Computed values

Q: What does PBEsol ΔSCF on r2SCAN+rVV10 geometries give for a surface Hf atom (bonded to 6 O, and to Cl of the adsorbate; 1.2 Å below the adsorbate-free surface's top heavy atom) beside the adsorbed product of the step O-H* + Si2Cl6 → O-Si(SiCl3)Cl2* + HCl (SiCl3 = trichlorosilyl) on hydroxylated monoclinic HfO2(001), with 7.6 bridging OH per nm² (coverage 0.95 per nm²) (remark: its lab check passed, but had no case like this; its calibration, in a metal, may not carry over; the product may have lower forms; less sure for a transition metal in a compound)?
A: The BE(Hf 4f7/2) relative to E_vac of the surface prior to adsorption (single-line experimental calibration) is 21.35 eV.